Computed values

With r²SCAN on HSE06 geometries, we obtain for Ag on In's site in bixbyite In2O3 in Ia-3 (charge -1, spin 1/2, on the In site with 6 O at a mean 2.19 Å, about C2 symmetry, nucleus: In with 6 O at 2.15 to 2.19 Å, 3.75 Å from the atom with the most spin, mean of 2 alike) a quadrupole coupling eQVzz/h of ¹¹⁵In of 154 MHz and a net spin on the atom (in its Voronoi cell) of 0.001 electrons.